Simulation summary

According to RPBE//r2SCAN+rVV10, the reaction O-InMe2* + O3 → O-InMe(OOOMe)* (oxidant's insertion; following O-H* + InMe3 → O-InMe2* + CH4; the grafted In is bonded to one O and one OH of the surface) on bixbyite In2O3(111) with a bridging hydroxyl coverage of 3.4 OH/nm² (1.78 nm² cell) (remark: not checked against measurements; a barrierless path may exist; one determinant describes ozone poorly; the saddle may be that of another motion) has a ΔE‡ measured from the infinitely separated reactants of -0.11 eV and an activation energy of the reverse reaction starting from an intermediate of 2.10 eV.

According to r2SCAN+rVV10, the reaction La-O + NH3 → La-NH2 + H-O of one molecule with one La-O bond in a-La2Si2O7 (at one 2.64 Å bond picked as typical, with the attacked La bonded to 8 O, and the leaving O to 1 Si and 3 La at angles of 94°, 98° and 113° to the bond) (remark: barely checked against measurements; a learned potential made the glass; other bonds change too; probably about 0.2 eV too low, to judge by coupled cluster on molecules; the search is unsure in glasses with a metal; the attacked bond doesn't fully break; a higher saddle may lie on the way) has a transition-state energy relative to the gas-phase molecule and pristine glass of 1.67 eV and a ΔE‡ relative to the molecule's lowest minimum beside the bond of 1.57 eV.

According to rev-vdW-DF2 on r2SCAN+rVV10 geometries, the reaction As-As + HCl → As-Cl + H-As of one molecule with one As-As bond in amorphous As2Se3 (at one 2.5 Å bond picked as typical, with the attacked As bonded to 2 Se and 1 As, and the leaving As to 2 Se and 1 As at angles of 89° and 101° to the bond) (remark: barely checked against measurements; a learned potential made the glass; probably about 0.2 eV too low, to judge by coupled cluster on molecules; the highest of 2 saddles) has a transition-state energy relative to the gas-phase molecule and pristine glass of 0.81 eV and a ΔE‡ relative to the molecule's lowest minimum beside the bond of 0.66 eV.

At the rev-vdW-DF2 on r2SCAN+rVV10 geometries level, the reaction Si-O + HCl → Si-Cl + H-O of one molecule with one Si-O bond in a-HfSiO4 (lowest found in a search over such bonds) (remark: barely checked against measurements; a learned potential made the glass; probably about 0.2 eV too low, to judge by coupled cluster on molecules; the search is unsure in glasses with a metal; the molecule may have easier ways to react; may be too high, as the bonds picked for it gave no value; the attacked bond doesn't fully break) shows a transition-state energy relative to the gas-phase molecule and pristine glass of 1.83 eV.

According to r2SCAN on r2SCAN+rVV10 geometries, the reaction La-O + H2 → La-H + H-O of one molecule with one La-O bond in amorphous LaAlO3 (at one 2.5 Å bond picked as typical, with the attacked La bonded to 8 O, and the leaving O to 1 Al and 3 La at angles of 92°, 98° and 104° to the bond) (remark: barely checked against measurements; a learned potential made the glass; other bonds change too; probably about 0.2 eV too low, to judge by coupled cluster on molecules; the search is unsure in glasses with a metal; leaves out any barrier to the bond's final parting; includes a lasting rearrangement of the glass) has a transition-state energy relative to the gas-phase molecule and pristine glass of 1.96 eV.

At the r2SCAN on r2SCAN+rVV10 geometries level, the reaction Ge-S + HBr → Ge-Br + H-S of one molecule with one Ge-S bond in a-GeS2 (at one 2.35 Å bond picked for a low transition state, with the attacked Ge bonded to 2 S, and the leaving S to 2 Ge at an angle of 83° to the bond) (remark: barely checked against measurements; a learned potential made the glass; probably about 0.2 eV too low, to judge by coupled cluster on molecules) shows a transition-state energy relative to the gas-phase molecule and pristine glass of 0.16 eV.

According to rev-vdW-DF2//r2SCAN+rVV10, the reaction O-Ta(NMe2)4* + O3 → O-Ta(NMe2)3(NMeCH2-OOOH)* (oxidant's insertion; following O-H* + Ta(NMe2)5 → O-Ta(NMe2)4* + HNMe2; the grafted Ta is bonded to one O of the surface) on hydroxylated α-cristobalite SiO2(101) with 4.9 single silanols per nm² (1.63 nm² cell) (remark: not checked against measurements; a higher saddle may lie on the way; a spin crossing wasn't calculated; its electronic state is in doubt; one determinant describes ozone poorly) has a ΔE‡ measured from the infinitely separated reactants of -1.01 eV and an activation energy of the reverse reaction starting from an intermediate of 1.25 eV.

According to r2SCAN on r2SCAN+rVV10 geometries, the reaction Si-Si + H2S → Si-SH + H-Si of one molecule with one Si-Si bond in amorphous Si40C44H60 (SiC:H, [H] = 42 at.%) (at one 2.4 Å bond picked for a low transition state, with the attacked Si bonded to 3 C and 1 Si, and the leaving Si to 3 C and 1 Si at angles of 96°, 101° and 118° to the bond) (remark: barely checked against measurements; the glass is a bond-switching model; other bonds change too; probably about 0.2 eV too low, to judge by coupled cluster on molecules) has a transition-state energy relative to the gas-phase molecule and pristine glass of 1.25 eV and a ΔE‡ relative to the molecule's lowest minimum beside the bond of 1.20 eV.